Task: estimate the r2SCAN+rVV10 result for 4H-SiC(0001), with one H on each top Si atom, after adsorbing 1.0 HF per nm² (periodic surface cell, 0.98 nm² in area) (remark: a rebuilt layer, which a real surface needn't reach; from a provisional projection; on the hexagonally stacked one of this polytype's two terraces).
Answer: mean ICOHP of the intact back bonds to C before the modification (surface Si bonded to 1 F of the added atoms) -7.02 eV and mean ICOHP of the intact back bonds to C after the modification (surface Si bonded to 1 F of the added atoms) -7.45 eV